Q: What does DFT (PBE) give for a freestanding sheet of InS (-0.75% uniaxial strain in its plane, at right angles to a shortest lattice vector)?
A: The min. optical phonon freq. at Γ (imag. as negative) is 43.77 cm⁻¹.

Q: What does MACE-MPA-0 (machine-learned potential) give for orthorhombic CaCuOTe in Pmmm?
A: The min. optical phonon freq. at Γ (imag. as negative) is -177.4 cm⁻¹.